Calculated properties

With HSEsol, we obtain for InLiTiZr (P4mm, #99) a DOS near E$_F$ (about ±0.2 eV) of 0.342 states/eV per atom. With LDA, we obtain for CaAuAg (Imma) (on the lattice of CaRhAg) a DOS near E$_F$ (about ±0.2 eV) of 0.571 states/eV per atom. With GFN1-xTB (tight binding), we obtain for B$_3$GaP$_4$ (P3m1, #156) a minimum optical phonon frequency ω$_{min}$ at the Γ point (imaginary modes negative) of 53.29 cm⁻¹. With HISS, we obtain for Ga$_2$InAlSb$_3$As (Cm, #8) a calculated band-gap energy of 1.0 eV. With r2SCAN, we obtain for ordered Mo$_{0.5}$W$_{0.5}$O$_3$ (P4/n, #85) a Γ-point frequency of the computational cell's topmost phonon branch of 1053 cm⁻¹. Calculations on 2H-tin disulfide with vdW-DF2 yield a calculated smallest direct gap of 0.506 eV. Experimentally, it has a smallest direct gap of 2.88 eV (CdI2 type, single crystal, forbidden direct transitions, optical absorption). Calculations on PtCuAl2 (Fm-3m) with GAM (remark: without LO-TO splitting) yield a maximum zone-center phonon frequency (no LO-TO splitting) of 306 cm⁻¹. Calculations on Zr2AgIn (Pmm2) with PBEsol yield a V/N of 20 Å^3/atom.